Computed values

| compound | symmetry | system | theory | remark | lattice thermal conductivity at 300 K (free paths limited by boundaries to 20 nm) [W/(m K)] | lattice thermal conductivity at 300 K (free paths limited by boundaries to 100 nm) [W/(m K)] | lattice thermal conductivity at 300 K (free paths limited by boundaries to 1000 nm) [W/(m K)] |
|---|---|---|---|---|---|---|---|
| 3C-SiC | F-43m | Se on C's site, charge +1, 1 unpaired electron, no free-carrier scattering, 1e20 defects/cm³ | r²SCAN + T-matrix and Boltzmann transport | this method missed its lab check on dopants that give free carriers; the defect's scattering is probably a little low; leaves out scattering by the defect's spin or reorientation; may not be converged in the phonon mesh; sensitive to a small gap between the defect's levels | 29.5 | 63.0 | 102 |